Simulation summary

- aminated monoclinic HfO2(001), with 3.8 bridging NH2 and 3.8 bridging OH per nm², O atom (in HO2; bonded to O, and to Hf of the surface) of reacted O3 (split into HO2 (with H from the slab, on Hf) and H2NO (with NH2 from the slab, with no bond to the surface)), coverage 0.95 per nm²: r²SCAN ΔSCF on r²SCAN+rVV10 geometries (remark: not checked against measurements; the surface is metastable, as it has a lower form; other products may be lower) O 1s core-level shift (CLS) from O bonded to O in the free O$_{3}$ molecule -4.78 eV, initial-state contribution to the O 1s core-level shift relative to O bonded to O in gas-phase O$_{3}$ -2.01 eV, final-state contribution ΔE$_{final}$ to the O 1s BE shift from O bonded to a neighboring O in gaseous O$_{3}$ -2.77 eV
- amorphous In-Ga oxide (In:Ga = 1:1), O atom (of a hydroxyl; neighbours Ga at 1.94 Å (which has 4 O), In at 2.28 Å (6 O), In at 2.40 Å (4 O); H at 1.004 Å; 1.0 Å from the defect) at interstitial H (charge -1; as a hydroxyl; nearest metals Ga at 2.3 Å, Ga at 2.6 Å, In at 2.6 Å, Ga at 2.6 Å and In at 2.7 Å): LAK ΔSCF on r²SCAN geometries (remark: a learned potential made the glass; metals trap two of the electrons, and in HSE06 such forms are almost never as stable as charge +1; includes a lasting rearrangement of the glass; without the cell's charged background, about 0.2 eV higher per unit of positive charge) ΔBE(O 1s) relative to the O mean in the defect-free film 1.60 eV
- (100)-oriented orthorhombic Hf$_{0.5}$Zr$_{0.5}$O$_{2}$ on amorphous Al$_{2}$O$_{3}$, O atom (bonded to 3 Al at 1.81 to 1.83 Å; 2.6 Å from the defect's centre; 2.3 Å into the amorphous Al2O3 from the interface) at an O vacancy (charge +2; at the interface) in a stack: r²SCAN ΔSCF on HSE06 geometries (remark: atoms' shifts narrowly missed their lab check; one small model of the interface; the alloy is an ordered stand-in) O 1s BE shift vs. the same atom without the defect 0.82 eV
- α-cristobalite SiO2(101) with 4.9 single silanols per nm², O atom (in CH5O3Si; bonded to O and Si) of the adsorbed product of the step O-SiH2Me* + O3 → O-SiHMe(OOOH)* (earlier: SiH3Me binds at O-H and loses H as H2), coverage 0.61 per nm²: r²SCAN ΔSCF on r²SCAN+rVV10 geometries (remark: not checked against measurements; the product may have lower forms) O 1s core-level shift (CLS) from O bonded to O in the free O$_{3}$ molecule -3.15 eV, initial-state contribution to the O 1s core-level shift relative to O bonded to O in gas-phase O$_{3}$ -1.62 eV, final-state contribution ΔE$_{final}$ to the O 1s BE shift from O bonded to a neighboring O in gaseous O$_{3}$ -1.53 eV
- amorphous ternary oxide containing gallium and zinc in a mole ratio of 1 to 5, O atom (neighbours Ga at 1.85 Å (which has 4 O), Zn at 1.93 Å (4 O), Zn at 2.08 Å (4 O); 2.67 Å from the defect) at interstitial H (charge -1; as H on metal; nearest metals Zn at 1.6 Å, Zn at 1.7 Å, Zn at 2.8 Å, Zn at 3.1 Å and Zn at 3.2 Å): HSE06 ΔSCF on r²SCAN geometries (remark: not checked against measurements; a learned potential made the glass; usually not the lowest form at this charge; includes a lasting rearrangement of the glass; without the cell's charged background, about 0.2 eV higher per unit of positive charge) ΔBE(O 1s) relative to the O mean in the defect-free film -0.26 eV
- ZrHfO$_{4}$ in Pc, no. 7, Ta at the Hf position complexed with Y at the Zr position (TaHf–YZr), polar orthorhombic phase, Hf and Zr in alternate (001) planes, charge 0, atom: O with 1 Ta at 1.96 Å, 1 Zr at 2.16 Å and 1 Y at 2.19 Å, 2.0 Å from the defect: r²SCAN ΔSCF (remark: such values missed their lab check) oxygen 1s core-electron binding energy minus its value at the same site in the defect-free lattice 0.08 eV, O 1s core-level binding energy shift relative to the average over O sites in the perfect crystal -0.14 eV, initial-state term of ΔE$_{B}$(O 1s) (defective minus perfect crystal, same site) 0.07 eV, ΔE$_{B}$(O 1s) due to final-state effects (vs. the same site in the pristine host) 0.01 eV
- amorphous ternary oxide containing gallium and zinc in a mole ratio of 1 to 1, O atom (neighbours Zn at 1.94 Å (which has 4 O), Ga at 1.98 Å (6 O), Zn at 2.07 Å (5 O), Ga at 2.11 Å (5 O); 2.52 Å from the defect) at interstitial H (charge -1; as H on metal; nearest metals Ga at 1.6 Å, Zn at 2.1 Å, Ga at 2.9 Å, Zn at 3.0 Å and Zn at 3.3 Å): r²SCAN ΔSCF (remark: not checked against measurements; a learned potential made the glass; usually not the lowest form at this charge; without the cell's charged background, about 0.2 eV higher per unit of positive charge) ΔBE(O 1s) relative to the O mean in the defect-free film -0.82 eV
- β-Ga$_{2}$O$_{3}$, Ca at the Ga position complexed with an interstitial Li atom ($\mathrm{Ca_{Ga}}$–$\mathrm{Li_{i}}$), charge 0, on the Ga site with 6 O at 1.94 to 2.07 Å, atom: O with 1 Li at 1.79 Å, 2 Ga at 1.83 to 1.95 Å and 1 Ca at 2.23 Å, 1.8 Å from the defect: HSE06 ΔSCF on r²SCAN geometries (remark: such values missed their lab check) oxygen 1s core-electron binding energy minus its value at the same site in the defect-free lattice -0.27 eV, O 1s core-level binding energy shift relative to the average over O sites in the perfect crystal -0.50 eV